Calculated properties

According to r²SCAN molecular dynamics, one impact of a neutral 50 eV Ar atom on amorphous Al2O3 (bare surface) (along the normal, targeting a point 0.1 Å from the highest Al, on a line 0.10 Å from Al 0.5 Å below the top and 1.69 Å from O at the top, slab at 0 K) (remark: one trajectory, not a mean; a learned potential made the glass) has a kinetic energy of the atoms that stay (at the run's end, after 271 fs) of 12.71 eV, a gain in potential energy (at the run's end, after 271 fs) of 16.18 eV and an energy carried off by the damping that stands for the surrounding solid (at the run's end, after 271 fs) of 20.09 eV.
At the HSE06 on r²SCAN geometries level, Si substituting for C at the 30° Shockley partial in C [Fd-3m, No. 227] (Burgers vector 1/6⟨112⟩, line along ⟨110⟩, glide plane (111), core structure: glide set, with its core atoms paired along the line, one defect per 10.1 Å of line) (remark: the same calculation in r2SCAN missed its lab check in Si) shows a binding energy to the dislocation (positive if they attract, charge 0) of 1.78 eV.
According to rev-vdW-DF2, the band of the bend of SiH bonded to three Si (the lower in wavenumber of 2 such; one mode per cell) at the reacting site after the step BH3(g) → BH2* + H* (at neighbouring atoms of two dimers in one row (bare Si and bare Si)) on (001) face of silicon (2×1 structure, rest of the surface covered with H) (lateral cell size 2.4 nm²) (remark: not checked against measurements; the product may have lower forms) has an infrared intensity (per cell, field normal to the surface) of 0.1 km/mol.
At the HSE06 hybrid DFT level, a vanadium-for-gallium substitution in luzonite Ga0.75Al0.25As [P-43m, No. 215] (chemically ordered alloy) (remark: this method missed its lab check) shows a highest stable charge of 0.00 e and a lowest stable charge of -1 e.
According to PBEsol ΔSCF on r²SCAN+rVV10 geometries, a surface O atom (bonded to Si, and to Sb of the adsorbate; 0.4 Å below the adsorbate-free surface's top heavy atom) beside the adsorbed product of the step O-Sb(NMe2)2* + H2S → O-Sb(NMe2)(SH)* + HNMe2 (earlier: Sb(NMe2)3 binds at O-H and loses NMe2 as HNMe2) on α-cristobalite SiO2(101) slab with single (Q3) silanols at a coverage of 4.9 nm⁻² (areal coverage of 0.61 per square nanometer) (remark: its lab check passed, but had no case like this; the product may have lower forms; less sure, as electrons probably drifted into a level that the hole pulls down) has a core-level O 1s binding energy (from the vacuum level of the adsorbate-free surface, calibrated to one measured line) of 536.89 eV and a core-level O 1s binding-energy shift (relative to the substrate's own line) of -1.06 eV.
At the HSE06 ΔSCF on r²SCAN+rVV10 geometries level, an N atom (bonded to 2 C and Si, and to La of the surface; one of 2 alike) of intact adsorbed SiMe2(NMe2)2 on bare hexagonal La2O3(0001) (coverage 0.83 per nm²) (remark: not checked against measurements; a little less sure, as it converged slowly) shows a core-level N 1s binding-energy shift (relative to N bonded to 2 C and Si in gaseous SiMe2(NMe2)2) of -1.59 eV.
At the HSE06 ΔSCF on r²SCAN+rVV10 geometries level, an O atom (in a molecule with no bond to the surface; bonded to H and C; donating an H bond to N) of intact adsorbed iPrOH on amorphous Si3N4 with 4.3 NH2 and 4.3 NH per nm² (coverage 0.86 per nm²) (remark: its lab check passed, but had no case like this; one small patch, and a learned potential made the glass; the surface is metastable, as it has a lower form) shows a core-level O 1s binding energy (from the vacuum level of the adsorbate-free surface, calibrated to one measured line) of 536.19 eV.
According to one-shot HSE06 on r²SCAN+rVV10 orbitals and geometries, a polar o-phase (Pca21) HfO2 (010) film with 6 layers of metal ions and vacuum on both sides (polar axis along c, 2 HCl adsorbed on each surface per 26 Å² cell) (remark: not checked against measurements; the bare film is only metastable) has an energy change from the bare film (per HCl taken up, negative if favorable) of -1.699 eV.